a free-standing (-111) slab of monoclinic (P21/c) ZrO2 with 5 cation layers (each face losing 2 O per 44 Å² and gaining 2 F for every O lost) was studied in one-shot HSE06 on r²SCAN+rVV10 orbitals and geometries (remark: not checked against measurements; the k-mesh can miss a band edge), where its ionisation energy I measured to the upper of the slab's two vacuum levels equals 9.81 eV, its ionisation potential referenced to the lower of the two faces' vacuum levels equals 9.02 eV, its EEA on the high-vacuum-level side of the film equals 4.38 eV, its electron affinity of the surface with the lower vacuum level equals 3.59 eV and its calculated VBM–CBM gap (counting any surface states) equals 5.43 eV.
a free-standing (111) film of 2 cation layers cut from polar orthorhombic (Pca21) Hf0.5Zr0.5O2 (polar axis c, Hf and Zr in alternate planes, 1×2 cell, with 1 × (O²⁻ added on the positive face and O²⁻ taken off on the negative face) per 91 Å² cell) was studied in one-shot HSE06 on r²SCAN+rVV10 orbitals and geometries (remark: not checked against measurements; it may have no barrier to the lower form; only metastable; the k-mesh can miss a band edge), where its surface ionization energy at the positive end of the polarization equals 7.34 eV, its ionization energy (IE) at the face with negative polarization charge equals 6.93 eV, its electron affinity of the positive polar surface equals 3.30 eV, its electron affinity of the negative polar surface equals 2.88 eV and its calculated VBM–CBM gap (counting any surface states) equals 4.04 eV.
a free-standing (001) film of 6 cation layers cut from polar orthorhombic (Pca21) HfO2 (polar axis c, with 1 × (Cl⁻ added on the positive face and H⁺ added on the negative face) per 26 Å² cell) was studied in HSE06 on r²SCAN+rVV10 geometries (remark: this method missed its lab check; sensitive to the arrangement of H; the k-mesh can miss a band edge), where its bulk-based ionization potential (IP) of the positive polar face equals 8.02 eV and its ionization energy from the bulk VBM at the negative polar surface equals 7.57 eV.